LDA run on GeHSn, two-dimensional crystal finished: ionization potential = 4.66 eV
vdW-DF-cx run on Al4P2S3(11-20) slab (space group #187), 7.5-Å-thick slab finished: density of states within about 0.2 eV of the Fermi level = 0.504 states/eV per atom